We ran transition-state theory on HSE06-D3(BJ)//r2SCAN+rVV10 on the reaction C2F3O2* + H2 → CF3COOH + H* at a full inhibitor layer of CF3COOH (bound by CF3COOH + NH2* → C2O2F3* + NH3; 3.4 per nm²) on a-Si3N4 with 4.3 NH2/nm² and 4.3 NH/nm² (lateral cell area 1.16 nm², under 10 Pa of gas) (remark: r2SCAN+rVV10 missed its lab check on layers' densities and losses; its edge-sharing tetrahedra may be unusually reactive; one patch of a glass that a learned potential made; the loss may only thin the layer; the slab has a lower form) and found that its lg(r_net / s⁻¹) per site, competing pathways excluded, T = 150 °C is -20.6, its lg(r_net / s⁻¹) per site, competing pathways excluded, T = 250 °C is -16.2, its lg(r_net / s⁻¹) per site, competing pathways excluded, T = 350 °C is -13.2 and its lg(r_net / s⁻¹) per site, competing pathways excluded, T = 450 °C is -11.1.
We ran transition-state theory on rev-vdW-DF2//r2SCAN+rVV10 on the reaction HfI4 → HfI3* + I* at a full inhibitor layer of bis(dimethylamino)dimethylsilane (bound by SiMe2(NMe2)2 → SiC4H12N* + C2H6N*; 1.3 per nm²) on clean (110) surface of tungsten (lateral cell area 1.48 nm², under 10 Pa of gas) (remark: not checked against measurements; from a constrained structure, not a true saddle; the inhibitors move aside, over an unknown barrier; the rate leaves out the wait in a deeper state, so may be far too fast; the top may be a constrained point on the way into the layer; with estimated vibrations) and found that its lg(r_net / s⁻¹) per site, competing pathways excluded, T = 150 °C is -11.3, its lg(r_net / s⁻¹) per site, competing pathways excluded, T = 250 °C is -9.3 and its lg(r_net / s⁻¹) per site, competing pathways excluded, T = 350 °C is -8.0.
We ran transition-state theory on ωB97M-V//r2SCAN+rVV10 on the reaction Mo(cht)(CO)3 → Mo(cht)(CO)2* + CO (Mo(cht)(CO)3 = tricarbonyl(cycloheptatriene)molybdenum) at a full inhibitor layer of (dimethylamino)trimethylsilane (bound by SiMe3(NMe2) + H* → SiC3H9* + C2H7N; 2.8 per nm²), less one molecule per cell, on amorphous SiO2 with 4.1 OH per nm² (1.45 nm² cell, gas at 10 Pa) (remark: not checked against measurements; from a constrained structure, not a true saddle; one patch of a glass that a learned potential made; the slab has a lower form; with estimated vibrations) and found that its lg(r_net / s⁻¹) per site, competing pathways excluded, T = 150 °C is -14.2, its lg(r_net / s⁻¹) per site, competing pathways excluded, T = 250 °C is -11.7 and its lg(r_net / s⁻¹) per site, competing pathways excluded, T = 350 °C is -10.0.
We ran transition-state theory on ωB97M-V//r2SCAN+rVV10 on the reaction MoO2Br2 → MoO2Br* + Br* at a full inhibitor layer of acetylacetone (enol) (bound by Hacac + OH* → C5H7O2* + H2O; 3.6 per nm²), less one molecule per cell, on a-Al2O3 with a surface OH coverage of 7.2 per nm² (lateral cell area 1.11 nm², under 10 Pa of gas) (remark: not checked against measurements; a product has no bond to the surface, and might desorb; from a constrained structure, not a true saddle; one patch of a glass that a learned potential made; the product can fall back, so it assumes a further step that takes 1 s; the slab has a lower form; with estimated vibrations) and found that its lg(r_net / s⁻¹) per site, competing pathways excluded, T = 250 °C is -2.1, its lg(r_net / s⁻¹) per site, competing pathways excluded, T = 400 °C is -4.7 and its lg(r_net / s⁻¹) per site, competing pathways excluded, T = 550 °C is -6.4.